DFT results

Crystal; Case; Method; Remark; E_seg at the most favorable segregation site, relative to a substitutional site in bulk Ir (negative if bound) [eV]
P at the Σ11 (113)[1-10] symmetric tilt grain boundary in fcc Ir; one solute atom per 0.86 nm²; RPBE; the same calculation in r2SCAN missed its lab check; -0.89